Compound & Space group & Theory & Result & expt. \\
\hline
Ba2Ir2S5 & No. 2 & DFT (r2SCAN) & mass density 5.85 g/cc; energy above the lowest-energy combination of other phases 99 meV per atom; cohesive energy E_c 4.95 eV atom⁻¹ & - \\
Ta8Sn & No. 164 & DFT (r2SCAN) & mass density 15.77 g/cc; cohesive energy E_c 7.43 eV atom⁻¹; electronic DOS g(E_F) 0.997 per eV per atom & - \\
La2FeTiAsN3 & No. 129 & DFT (r2SCAN) & mass density 6.45 g/cc; energy above the lowest-energy combination of other phases -39 meV per atom; cohesive energy E_c 5.80 eV atom⁻¹ & - \\
ZrSe4 & P21/m & r²SCAN+rVV10 & mass density 5.34 g/cc; energy above the lowest-energy combination of other phases 31 meV per atom; cohesive energy E_c 4.32 eV atom⁻¹ & - \\
CrB-type scandium monosilicide & No. 63 & DFT (r2SCAN) & mass density 3.36 g/cc; energy above the lowest-energy combination of other phases -79 meV per atom; cohesive energy E_c 5.21 eV atom⁻¹; electronic DOS g(E_F) 0.49 per eV per atom & density 3.36 g/cm³ (CrB type) \\
Sr2Ge2Si & No. 63 & DFT (r2SCAN) & mass density 4.48 g/cc; energy above the lowest-energy combination of other phases 38 meV per atom; cohesive energy E_c 3.75 eV atom⁻¹; electronic DOS g(E_F) 0.31 per eV per atom & - \\
Co2O3 & R-3c & DFT (r2SCAN) & mass density 6.54 g/cc; energy above the lowest-energy combination of other phases -39 meV per atom; cohesive energy E_c 4.92 eV atom⁻¹ & Co2O3 (hexagonal): density 5.18 g/cm³ \\
TiSi3 & No. 51 & DFT (r2SCAN) & mass density 3.52 g/cc; energy above the lowest-energy combination of other phases 56 meV per atom; cohesive energy E_c 5.03 eV atom⁻¹; electronic DOS g(E_F) 0.23 per eV per atom & - \\